DFT results

We ran r²SCAN on orthorhombic Pt₂Cu (Pnma, No. 62) and found that its energy of formation is -0.13 eV/atom. We ran r2SCAN+U+rVV10 on monoclinic KTiVCl₆ (C2/c, No. 15) and found that its energy of formation is -1.89 eV/atom. We ran r²SCAN on monoclinic Pd₂Au₃Ga₂ (C2/m, No. 12) and found that its energy of formation is -0.29 eV/atom. We ran r²SCAN on rhombohedral Ti₂PTe (R3m, No. 160) and found that its energy of formation is -1.01 eV/atom. We ran r²SCAN on monoclinic BaCa₃Zn (P2₁/m, No. 11) and found that its energy of formation is -0.06 eV/atom. We ran r²SCAN on monoclinic Au₇Zn₃Ga (C2/m, No. 12) and found that its energy of formation is -0.10 eV/atom. When monoclinic K₂(HF)₄(HF₂)F (P2₁/c, No. 14) is calculated with r²SCAN, the energy of formation is -2.14 eV/atom. When tetragonal YbOSe (P4/nmm, No. 129) is calculated with r²SCAN, the energy of formation is -2.40 eV/atom. We ran r²SCAN on PaU3S4 (R-3m) and found that its energy of formation is -1.76 eV/atom. We ran r²SCAN on Nb2MnRu3 (P63/mmc) and found that its energy of formation is -0.13 eV/atom. When hexagonal Na₅V₃F₁₂ (P6̄2m, No. 189) is calculated with r2SCAN+U, the energy of formation is -3.06 eV/atom. When monoclinic Ti₂Mo₄In₃C₃ (C2/c, No. 15) is calculated with r²SCAN, the energy of formation is -0.33 eV/atom.